Q: What does r²SCAN give for an O atom (bonded to 2 In and 1 Ga; 2.85 Å from the defect) at an O vacancy holding one H (charge +1; as H on metal; the missing O was bonded to 1 In and 3 Ga; nearest metals Ga at 2.0 Å, Ga at 2.3 Å, Ga at 2.4 Å, In at 2.5 Å and Ga at 3.7 Å) in InGaZnO$_{4}$ with an amorphous structure (remark: such values missed their lab check; a learned potential made the glass)?
A: The nuclear quadrupole coupling constant C_Q of ¹⁷O is 5.53 MHz and the η (EFG) is 0.38.